HgBr₂ (P3m1) / LDA / wavenumber of the lowest-lying optical phonon at the Brillouin zone centre (negative if imaginary): 14.50 1/cm
CaBaOS (P6₃mc) / r²SCAN / wavenumber of the lowest-lying optical phonon at the Brillouin zone centre (negative if imaginary): 50.07 1/cm / average ε∞: 3.671 / polarization-averaged long-wavelength refractive index: 1.916 / signed birefringence (nε − nω): -0.009
In₅NP₄ (R3m) / PET-OMAD-S+D3(BJ) (machine-learned potential) / wavenumber of the lowest-lying optical phonon at the Brillouin zone centre (negative if imaginary): 35.25 1/cm
MnRh2Ga (Fm-3m), -1.5% uniaxial strain along [001] / r²SCAN / wavenumber of the lowest-lying optical phonon at the Brillouin zone centre (negative if imaginary): 187.3 1/cm